| Compound | Symmetry | Theory | Remark | Result |
|---|---|---|---|---|
| AlSb2O4Br | P4/mmm, #123 | DFT (PBEsol) | - | εs 39.8 |
| Ca4OS3 | Pmn21 | DFT (r2SCAN) | without LO-TO splitting | highest Γ-point phonon frequency 380 cm⁻¹ |